Cd2SbTaAs4 [Pmm2]; revTPSS; E_form 0.2 eV atom⁻¹
SnCdSe2 [R-3m], with the lattice vectors of SnHgSe2; DFT-PBEsol (remark: doubtful); average DOS within approximately ±0.2 eV of the Fermi level 0.103 states/eV per atom
Au4AgPdSn2 [R3m]; LAK; average DOS within approximately ±0.2 eV of the Fermi level 0.272 states/eV per atom
Sn3GeSi2N8 [Pm], -3.6% isotropic strain within the (001) plane; HSE06@PBE; calculated minimum direct energy gap 2.263 eV
KLiS [P6_3/mmc]; DFT-PBEsol (remark: doubtful); unit-cell parameter c 8.795 Å
AlIn4GaTe3Se3, sheet, +1.5% biaxial strain in its plane; DFT-r2SCAN (remark: doubtful); EA 4.0 eV
zinc silicon nitride [Ima2]; PET-MAD-S 1.6 (machine-learned potential); lowest zone-centre optic mode frequency (negative when imaginary) -230.2 1/cm
K3Ta2NbSe9 [P4/mmm]; DFT-PBEsol; average DOS within approximately ±0.4 eV of the Fermi level 0.410 states/eV per atom
Fe5NiO8 [R-3m], +1.5% isotropic strain within the (10-10) plane; DFT-PBE (remark: not the ground state; doubtful); unit-cell parameter c 14.63 Å
Sn4SSe2Te [Pm]; DFT (LDA) (remark: doubtful: it includes the strain energy of another functional's geometry); E_form -0.4 eV atom⁻¹
TaW3S8 [Pmm2], pressure: 2 GPa; PBE+D3(BJ); volume per atom 17 Å³/atom
Ge2CO2 [I-4m2], -0.5% isotropic strain within the (001) plane; PBE+D3(BJ); energy difference ΔE with respect to the unstrained lattice 0.544 meV/atom; mean in-plane stress σ_∥ (positive = tensile) -1.381 GPa
LiSbTe2 [Pnnm]; DFT-PBEsol; volume per atom 28 Å³/atom
ordered Hf0.5Ti0.5O2 [P2_1/c]; DFT-PBE; volume per atom 12 Å³/atom
silver indium diselenide [I4_1/amd]; DFT-r2SCAN; ρ 6.985 g/cm³; average nearest-neighbour interatomic distance 2.759 Å; unit-cell parameter a 5.616 Å; unit-cell parameter c 11.47 Å; minimum distance from Ag to any other atom 2.811 Å [observed: AgInSe2 (chalcopyrite, I-42d): density 5.81 g/cm³ (X-ray)]
Hf2ZrTiO8 [P-42m], -1.5% isotropic strain within the (001) plane; DFT (LDA); calculated minimum direct energy gap 3.419 eV